Simulation summary

## the 180° domain wall on (010) in polar orthorhombic (Pca21) Hf0.833La0.083Ta0.083O2, with the tetragonal pattern kept and the polar layers in register, one random arrangement of 216 sites
r2SCAN on r2SCAN+rVV10 geometries results
remark: not checked against measurements
wall energy: 264 mJ/m²
mean barrier for the wall to move one step, held flat (with oxygen staying in its cation tetrahedron): 80 mJ/m²